formula  case  functional  remark  activation energy from the adsorbed state [eV]  barrier height relative to the separated reactants [eV]  activation energy of the reverse reaction starting from the adsorbed products [eV]
a-Si3N4 surface at coverages of 4.3 nm⁻² for NH2 and 4.3 nm⁻² for NH  etch step (*N)3Si(NH2) + HF(g) + NH3(g) → (*N)2SiF(NH2) + *NH + NH3(g) (HF breaking the Si-N back bond, with NH3 as the proton's relay), at the Si that starts bonded to N at 1.72, N at 1.75, N at 1.77 and N at 1.77 Å, whose 1.77 Å bond breaks, 1.16 nm² cell  RPBE//r2SCAN+rVV10  r2SCAN+rVV10 missed its lab check on barriers; its edge-sharing tetrahedra may be unusually reactive; one patch of a glass that a learned potential made; one site of one small amorphous model; the surface is metastable, as it has a lower form  2.11  1.43  2.09